{"compound": "tetragonal BaSe₂", "space_group": "I4₁/amd", "method": "r2SCAN+rVV10", "mean Bader atomic volume of barium [Å3]": 28.3, "mean Bader atomic volume of selenium [Å3]": 35.1}
{"compound": "Pd6Pt2Sb", "space_group": "Immm", "method": "r²SCAN", "mean Bader atomic volume of palladium [Å3]": 15.5, "mean Bader atomic volume of platinum [Å3]": 17.6, "mean Bader atomic volume of antimony [Å3]": 16.2}
{"compound": "triclinic Ni(NO₃)₂·4H₂O", "space_group": "P-1", "method": "r2SCAN+U+rVV10", "mean Bader atomic volume of nitrogen [Å3]": 5.3, "mean Bader atomic volume of hydrogen [Å3]": 1.7, "mean Bader atomic volume of nickel [Å3]": 8.9, "mean Bader atomic volume of oxygen [Å3]": 14.6}
{"compound": "orthorhombic Y₅PdSb₂", "space_group": "Pnma", "method": "r2SCAN+rVV10", "mean Bader atomic volume of yttrium [Å3]": 19.2, "mean Bader atomic volume of palladium [Å3]": 37.9, "mean Bader atomic volume of antimony [Å3]": 41.4}
{"compound": "hexagonal TiNb₃S₆", "space_group": "P6₃22", "method": "r²SCAN", "mean Bader atomic volume of titanium [Å3]": 10.0, "mean Bader atomic volume of niobium [Å3]": 13.3, "mean Bader atomic volume of sulfur [Å3]": 22.0}
{"compound": "tetragonal Ag₃Zn₁₂Al", "space_group": "P4/mmm", "method": "r²SCAN", "mean Bader atomic volume of silver [Å3]": 17.8, "mean Bader atomic volume of zinc [Å3]": 14.3, "mean Bader atomic volume of aluminum [Å3]": 12.1}
{"compound": "monoclinic Ag₂ScNpO₆", "space_group": "P2₁/c", "method": "r²SCAN", "mean Bader atomic volume of silver [Å3]": 16.9, "mean Bader atomic volume of scandium [Å3]": 8.3, "mean Bader atomic volume of neptunium [Å3]": 12.9, "mean Bader atomic volume of oxygen [Å3]": 12.3}
{"compound": "La9InAl2", "space_group": "P4/mmm", "method": "r²SCAN", "mean Bader atomic volume of lanthanum [Å3]": 29.5, "mean Bader atomic volume of indium [Å3]": 40.3, "mean Bader atomic volume of aluminum [Å3]": 36.7}
{"compound": "monoclinic Mn₅Cr₃O₁₆", "space_group": "Cm", "method": "r2SCAN+U", "mean Bader atomic volume of manganese [Å3]": 6.8, "mean Bader atomic volume of chromium [Å3]": 6.9, "mean Bader atomic volume of oxygen [Å3]": 11.9}
{"compound": "tetragonal Sr₂Pt₄In₃Ge", "space_group": "P-4m2", "method": "r²SCAN", "mean Bader atomic volume of strontium [Å3]": 19.2, "mean Bader atomic volume of platinum [Å3]": 27.5, "mean Bader atomic volume of indium [Å3]": 19.4, "mean Bader atomic volume of germanium [Å3]": 19.6}
{"compound": "cubic HfCo₄Au", "space_group": "F-43m", "method": "r²SCAN", "mean Bader atomic volume of hafnium [Å3]": 12.7, "mean Bader atomic volume of cobalt [Å3]": 11.9, "mean Bader atomic volume of gold [Å3]": 19.3}
{"compound": "monoclinic PmTbIn₂Te₄", "space_group": "P2/m", "method": "r2SCAN+rVV10", "mean Bader atomic volume of promethium [Å3]": 20.8, "mean Bader atomic volume of terbium [Å3]": 18.7, "mean Bader atomic volume of indium [Å3]": 29.4, "mean Bader atomic volume of tellurium [Å3]": 43.1}